Computed values

Sr4N2HBr (R-3m, rhombohedral), neutral Sr monovacancy (V_Sr) (3-fold site), 32-atom cell, μi = μi(pure element)
functional: DFT-LDA
remark: doubtful: it includes the strain energy of another functional's geometry
defect formation energy: 5.10 eV

YRhInGa4 (P4/mmm), neutral Y vacancy, 28-atom cell, from the pure elements
functional: PET-OMat-S (machine-learned potential)
defect formation energy: 2.66 eV

CdZn5S6 (R3, rhombohedral), neutral Li interstitial (Li_i), 24-atom cell, μi = μi(pure element)
functional: BLYP
remark: doubtful: it includes the strain energy of another functional's geometry
defect formation energy: 1.11 eV

MgHg2Zn3Te6 (P3m1, trigonal), neutral Zn monovacancy (V_Zn) (site 3 of 3), 48-atom cell, μi = μi(pure element)
functional: GGA-PBEsol
remark: doubtful
defect formation energy: 1.89 eV

Ca2Pd7GaP3 (I-4m2, tetragonal), neutral antisite Ca on the Pd sublattice (Ca_Pd) (site 3 of 4), 26-atom cell, μi = μi(pure element)
functional: r2SCAN+D3(BJ)
defect formation energy: 0.52 eV

KCuTe (P-6m2, hexagonal), neutral K monovacancy (V_K), 24-atom cell, μi = μi(pure element)
functional: r²SCAN
remark: doubtful
defect formation energy: 2.02 eV

CrIrAl2 (Fm-3m, cubic), neutral Al monovacancy (V_Al), 32-atom cell, μi = μi(pure element)
functional: r²SCAN
defect formation energy: 1.75 eV

Sn2Ge4SeTe5 (Pm, monoclinic), neutral antisite Sn on the Ge sublattice (Sn_Ge) (next to 1 Se and 5 Te), 24-atom cell, μi = μi(pure element)
functional: HSE
remark: doubtful: it includes the strain energy of another functional's geometry
defect formation energy: -0.40 eV

Ca3Sn (P63/mmc), neutral Sn vacancy, 24-atom cell, Sn-rich
functional: r²SCAN
defect formation energy: 4.21 eV

TaSiC2 (R3m), neutral Ta vacancy, 28-atom cell, from the pure elements
functional: MACE-MPA-0 (machine-learned potential)
defect formation energy: 4.07 eV

InGaF6 (P-31c, trigonal), neutral O interstitial (O_i), 48-atom cell, μi = μi(pure element)
functional: SevenNet-0 (machine-learned potential)
defect formation energy: 2.53 eV

Zn7Al (P-6m2, hexagonal), neutral Zn monovacancy (V_Zn) (site 2 of 3), Zn-rich case, periodic cell with 48 atoms
functional: r2SCAN+D3(BJ)-ATM
defect formation energy: 0.43 eV

GeSeTe (C2), neutral Ge vacancy, 36-atom cell, from the pure elements
functional: MACE-MPA-0+D3(BJ) (machine-learned potential)
defect formation energy: 1.17 eV

SrCu3 (C2/m, monoclinic), neutral N interstitial (N_i), Sr-rich case, periodic cell with 36 atoms
functional: HSE
remark: doubtful: it includes the strain energy of another functional's geometry
defect formation energy: 0.29 eV

Ga5As3Te3 (Pmm2, orthorhombic), neutral Ga monovacancy (V_Ga) (next to 3 As and 1 Te), 66-atom cell, μi = μi(pure element)
functional: GGA-PBEsol
defect formation energy: 1.81 eV

CrPd14Te (P4/mmm, tetragonal), neutral antisite Te on the Pd sublattice (Te_Pd) (site 1 of 5), 32-atom cell, μi = μi(pure element)
functional: SevenNet-0 (machine-learned potential)
defect formation energy: -0.64 eV